Within PBE, a 2D slab of PbO (+3% uniaxial strain in its plane, at right angles to a shortest lattice vector, other dimensions held) is found to have an energy relative to the unstrained cell of 2.309 meV/atom and a uniaxial stress, positive in tension of 0.734 N/m.
o-HfO₂ [Pca2₁, orthorhombic] (-2% biaxial strain in the (001) plane) was studied in SevenNet-0 (machine-learned potential), where its energy relative to the unstrained cell equals 12.49 meV/atom and its mean in-plane stress, positive in tension equals -9.048 GPa.
Within PET-OMat-S (machine-learned potential), CoNiSb₆ [C2/m, monoclinic] (+1% biaxial strain in the (001) plane) is found to have an energy relative to the unstrained cell of 2.190 meV/atom and a mean in-plane stress, positive in tension of 1.437 GPa.
YSc₄N₅ [Immm, orthorhombic] (+0.8% biaxial strain in the (001) plane) was studied in PBEsol, where its energy relative to the unstrained cell equals 1.985 meV/atom and its mean in-plane stress, positive in tension equals 3.546 GPa.
Within PET-OMat-S (machine-learned potential), L10 NiCu [P4/mmm] (+1% uniaxial strain along [110], other dimensions held) is found to have an energy relative to the unstrained cell of 0.780 meV/atom and a uniaxial stress, positive in tension of 2.189 GPa.
Within PET-OMat-S+D3(BJ) (machine-learned potential), Sb2Se3 [Pnma] (+1.5% biaxial strain in the (100) plane, other dimensions held) is found to have an energy relative to the unstrained cell of 3.344 meV/atom and a mean in-plane stress, positive in tension of 1.276 GPa.
Ge₂Sb₂S₅ [Cm, monoclinic] (-2% biaxial strain in the (001) plane) was studied in r2SCAN, where its energy relative to the unstrained cell equals 6.557 meV/atom and its mean in-plane stress, positive in tension equals -2.218 GPa.
akimotoite (MgSiO₃) [R3̄, rhombohedral] (+3% biaxial strain in the (0001) plane) was studied in BLYP, where its energy relative to the unstrained cell equals 25.28 meV/atom and its mean in-plane stress, positive in tension equals 13.96 GPa.